Calculated properties

hafnium titanium vanadium nitride (HfTi₂V₂N₅) [No. 166], uniaxial [0001] strain of +1.6% by LDA → density of states within about 0.2 eV of the Fermi level 0.510 states/eV per atom
ordered Ba₀.₅Sr₀.₅F₂ [No. 123] by GGA-PBE → computed band gap 6.45 eV